Ta4Ir5Ga (#47)
functional: r2SCAN meta-GGA
unscreened plasma energy of free electrons: 5.90 eV
least unscreened plasma energy over polarisations: 3.43 eV
lowest plasmon: 14.88 eV
sunlight absorbed by an opaque piece: 40 %
daylight through a 10 nm film: 19 %
width of hyperbolic range: 0.00 eV

Sc4MgPd5 (#123)
functional: r2SCAN meta-GGA
formation energy: -0.88 eV/atom

La3Cu2Sn4 (C2/m)
functional: r2SCAN meta-GGA
interband ε2 (0.5 eV): 39
interband ε2 (0.75 eV): 30
interband ε2 (1 eV): 24
interband ε2 (1.25 eV): 23
interband ε2 (1.5 eV): 21
interband ε2 (2 eV): 21

KMoSbO5 (P21/c)
functional: r2SCAN meta-GGA
mean Bader charge (K): 0.89 e
mean Bader charge (Mo): 2.70 e
mean Bader charge (Sb): 2.00 e
mean Bader charge (O): -1.12 e